Computed values

rev-vdW-DF2 gives near-surface diffusion of atomic O into the Rh(111) slab (θ_O = 5.3 nm⁻² (3 atoms/cell), least-bound atom, IS: lowest subsurface minimum at depth ≤ 2.15 Å, FS: lowest minimum at depth 2.15–4.3 Å, rest of the adlayer still adsorbed) (remark: not checked against measurements; not the effective barrier, as the route passes a lower minimum that would trap the atom) an energy of the saddle point relative to the starting site (without zero-point energy) of 2.47 eV.